DFT results

compound	space group	case	lab value	theory	remark	ionization potential (IP) [eV]
rhombohedral Bi₂Se₃	-	2D slab, number of layers: 1	-	r2SCAN	-	6.19
HfSSe	-	2D slab	-	PBE	doubtful	5.61
ZnTiO2Cl2	-	sheet	-	PBE	doubtful	7.52
trigonal Te	-	(0001) face, film 17.9 angstroms in thickness	Te (P3121): ionisation energy 4.9 eV (photoemission threshold)	PBEsol+D3(BJ)	-	5.13
SSr	-	film with its surfaces parallel to the (001) planes, about 9 Å thick, with barium in place of the outermost strontium	-	optB88-vdW	-	3.21
NaCl-type SnTe	-	(001) face, film 16.0 angstroms in thickness	-	SCAN	-	4.21
KSbS2	C2/c	(001) surface, 11.9 Å film	-	PBE+D3(BJ)	-	4.86
GeO₂	-	film with its surfaces parallel to the (001) planes, approximately 7 Å thick	-	PBEsol	-	7.03
CuPt-ordered InAlP2	R3m	(11-20) surface, 6.1 Å film	-	PBE	-	5.45
BiLi₂NbO₆	R3̄, rhombohedral	(112̄0) face, film 10.5 angstroms in thickness	-	PBE	-	7.12
Mo₂S₃Se₃W	Cm, monoclinic	2D slab, number of layers: 1	-	LDA	doubtful	5.70
C₂SiSn	R3m, rhombohedral	(112̄0) face, film 5.0 angstroms in thickness	-	PBE	-	4.79
HfS₃SeZr	Cm, monoclinic	2D slab, number of layers: 1	-	LDA	doubtful	6.07
SnGe3	P3m1	(11-20) surface, 8.3 Å film, hydrogen-capped	-	LDA	-	4.63
1T-HfSe2	P-3m1	sheet, 4 layers	-	PBE+D3(BJ)	-	5.43
Al₅AsP₄	I4̄, tetragonal	(100) face, film 17.4 angstroms in thickness	-	PBEsol	-	5.18
C₂SiTi	P6₃mc, hexagonal	(112̄0) face, film 8.1 angstroms in thickness	-	PBE	-	4.32
O₃Y₂	R3̄c, rhombohedral	(0001) face, film 5.1 angstroms in thickness	-	optB86b-vdW	-	3.54
BaF₂I₂Sr	-	2D slab	-	PBE0@PBE	-	7.84
Si	Ia-3	(001) surface, 10.0 Å film, hydrogen-capped	-	r2SCAN	-	4.43
GaAlNP	P3m1	(11-20) surface, 8.7 Å film	-	HSEsol	-	5.43
matlockite-type BaFCl	P4/nmm	(100) surface, 11.1 Å film	-	PBE	-	6.15
O₂Ti	P6₂22, hexagonal	(101̄1) face, film 3.9 angstroms in thickness	O2Ti (anatase, I41/amd): ionisation energy 7.3 eV (valence band maximum relative to vacuum)	HSEsol	-	8.58
BP	-	(110) film, about 10 Å thick, with As for the outermost P	-	PBEsol	-	5.20